Within r2SCAN+rVV10, Rb2YPuS4 [P2/m] is found to have an electron mass (along b) of 3.7 m_e and an electron mass (at 3° from [101]) of 46 m_e. Within r2SCAN+rVV10, monoclinic ZnSn$_{2}$Se$_{4}$ [C2] is found to have an electron mass (along a) of 0.18 m_e, an electron mass (along b) of 0.32 m_e and an electron mass (normal to the ab plane) of 0.38 m_e. Within r2SCAN+U+rVV10, monoclinic Ni$_{2}$(SeO$_{3}$)(SeO$_{4}$) [Cm] is found to have an electron mass (at 20° from the normal to the ab plane) of 2.7 m_e, an electron mass (along b) of 4.6 m_e and an electron mass (at 20° from a) of 13 m_e. Within r2SCAN+rVV10, BaCaSe2 [P63/mmc] is found to have an electron mass (in the ab plane) of 0.64 m_e and an electron mass (along c) of 0.43 m_e. Within r2SCAN meta-GGA, GeNb2O6 [R3m] is found to have an electron mass (in the ab plane) of 2.3 m_e. Within r2SCAN meta-GGA, tetragonal RaMn$_{2}$P$_{2}$ [I4/mmm] is found to have an electron mass (in the ab plane) of 0.33 m_e and an electron mass (along c) of 0.87 m_e. Within r2SCAN+rVV10, monoclinic Cs$_{2}$LaYSe$_{4}$ [P2/m] is found to have an electron mass (along b) of 0.49 m_e, an electron mass (at 8° from the normal to the bc plane) of 0.54 m_e and an electron mass (at 8° from c) of 0.62 m_e. Within r2SCAN+rVV10, C4H14N3O12S2Tb [P-1] is found to have an electron mass (at 13° from [110]) of 30 m_e. Within r2SCAN+rVV10, triclinic C$_{26}$H$_{34}$I$_{2}$N$_{6}$Ni [P-1] is found to have an electron mass (at 7° from a) of 3.9 m_e, an electron mass (at 15° from [1−1−1]) of 24 m_e and an electron mass (at 19° from [1−11]) of 37 m_e. rhombohedral Cs$_{6}$HgCl$_{8}$ [R-3] was studied in r2SCAN+rVV10, where its electron mass (in the ab plane) equals 5.1 m_e and its electron mass (along c) equals 3.0 m_e. orthorhombic RbErZnTe$_{3}$ [Cmcm] was studied in r2SCAN+rVV10, where its electron mass (along a) equals 0.21 m_e, its electron mass (along c) equals 1.0 m_e and its electron mass (along b) equals 2.9 m_e. Within r2SCAN+rVV10, Ca11GaSb9 [Iba2] is found to have an electron mass (along b) of 1.5 m_e, an electron mass (along c) of 1.7 m_e and an electron mass (along a) of 3.2 m_e. hexagonal Sr$_{4}$Zn$_{3}$F$_{14}$ [P-62m] was studied in r2SCAN meta-GGA, where its electron mass (in the ab plane) equals 0.56 m_e and its electron mass (along c) equals 0.64 m_e. Within r2SCAN+rVV10, orthorhombic C$_{3}$H$_{4}$BrN$_{3}$O$_{3}$Pb [Pna2$_{1}$] is found to have an electron mass (along c) of 3.7 m_e and an electron mass (along a) of 12 m_e. Within r2SCAN+U, selenate jarosite RbFe$_{3}$(SeO$_{4}$)$_{2}$(OH)$_{6}$ is found to have an electron mass (in the ab plane) of 4.8 m_e. orthorhombic Cs$_{2}$ZnSe$_{2}$ [Ibam] was studied in r2SCAN+rVV10, where its electron mass (along c) equals 0.24 m_e, its electron mass (along a) equals 0.28 m_e and its electron mass (along b) equals 0.28 m_e. Within r2SCAN+rVV10, orthorhombic CsCuPuS$_{3}$ [Cmcm] is found to have an electron mass (along a) of 4.0 m_e and an electron mass (along c) of 7.0 m_e. triclinic C$_{14}$H$_{13}$BrN$_{2}$OS [P-1] was studied in r2SCAN+rVV10, where its electron mass (at 5° from [111]) equals 8.8 m_e and its electron mass (at 8° from b) equals 22 m_e. layered perovskite potassium tetrafluorozincate was studied in r2SCAN meta-GGA, where its electron mass (in the ab plane) equals 0.52 m_e and its electron mass (along c) equals 0.56 m_e. Within r2SCAN+rVV10, rhombohedral RbTaCl$_{6}$ [R-3m] is found to have an electron mass (in the ab plane) of 2.1 m_e and an electron mass (along c) of 2.4 m_e. K3CeU2S6 [C2/m] was studied in r2SCAN+rVV10, where its electron mass (along b) equals 0.29 m_e, its electron mass (along a) equals 0.29 m_e and its electron mass (normal to the ab plane) equals 0.76 m_e. RbIn(SO4)2 [C2/m] was studied in r2SCAN meta-GGA, where its electron mass (along b) equals 0.48 m_e, its electron mass (at 8° from a) equals 0.89 m_e and its electron mass (at 8° from the normal to the ab plane) equals 1.3 m_e. Within r2SCAN+U, triclinic Cr$_{2}$MoSiO$_{6}$ [P1] is found to have an electron mass (at 14° from [101]) of 2.4 m_e, an electron mass (at 20° from [1−1−1]) of 3.0 m_e and an electron mass (at 22° from the normal to the ac plane) of 25 m_e. plumboselite (Pb3O2(SeO3)) [Cmc21] was studied in r2SCAN+rVV10, where its electron mass (along c) equals 0.85 m_e, its electron mass (along b) equals 0.94 m_e and its electron mass (along a) equals 1.5 m_e.